| Formula | Space group | Case | Theory | Remark | Result |
|---|---|---|---|---|---|
| AlNbO$_4$ (aluminium niobate) | Cmmm, #65 | +3% [001] uniaxial strain | LDA (VWN) | - | calculated band gap 1.6 eV |
| Mn$_2$IrCoGe$_2$ | P-6m2, #187 | -1% biaxial strain parallel to (0001) | PBEsol | - | calculated band gap 0.0 eV |
| MgGeO2 | P3m1 | - | CHGNet 0.3.0 (machine-learned potential) | without LO-TO splitting | highest zone-center phonon frequency 563 cm⁻¹ |
| Bi$_2$Te$_2$Se | - | atomically thin sheet | PBEsol | without LO-TO splitting | highest zone-center phonon frequency 159 cm⁻¹ |
| Pb$_2$SnTiO$_6$ | R3m, #160 | (0001) in-plane biaxial strain of +2%, no out-of-plane cell relaxation | PBE | - | mean distance to the nearest neighbour 2.091 Å; shortest distance from O to its first shell of neighbours 1.922 Å; longest distance from O to its first shell of neighbours 2.193 Å |
| Hf$_4$ZrN$_5$ | R-3m, #166 | - | AM05 | - | volume 11 Å³ per atom |
| RbFe2Bi2 | I4/mmm | spins alternating (001) planes | PBEsol | - | volume 24 Å³ per atom |
| In$_2$AlNAs$_2$ | Cm, #8 | - | PET-OMAD-S (machine-learned potential) | - | volume 21 Å³ per atom |